Computed values

Q: What does RPBE give for an isolated Mo adatom on Cu(100) covered with 0.25 ML of C (remark: not checked against measurements; the adatom is metastable, as it's lower once it enters or rearranges the surface; it may sink or react before it hops; the added element's arrangement is assumed)?
A: The adatom migration barrier for hopping in the most favorable direction is 1.734 eV.

Q: What does r2SCAN+rVV10 give for a Ru self-adatom on Ru(0001) with 25 at.% Cu in the outermost layer (remark: not checked against measurements; the slab's magnetism may be an artefact; the added element's arrangement is assumed)?
A: The adatom migration barrier for hopping in the most favorable direction is 1.074 eV.